First-principles data

crystal  system  method  remark  log10 of the ratio of the uptake rate on W(110) to that on SiO2 at 250 °C  log10 of the ratio of the uptake rate on W(110) to that on SiO2 at 400 °C  log10 of the ratio of the uptake rate on W(110) to that on SiO2 at 550 °C
bare W(110) versus amorphous SiO2 with 4.1 OH per nm²  initial uptake of WCl5 after the inhibitor aniline (100 Pa; a full layer wherever it stays), precursor at 10 Pa  transition-state theory on optB88-vdW//r2SCAN+rVV10 (no better than guessing on published processes)  r2SCAN+rVV10 missed its lab check on sticking probabilities; first steps on ideal surfaces, not a film's selectivity; one patch of a glass that a learned potential made; the slab has a lower form; this approach missed its lab check on selectivity; uptake on W(110) may be too high  0.1  0.7  1.2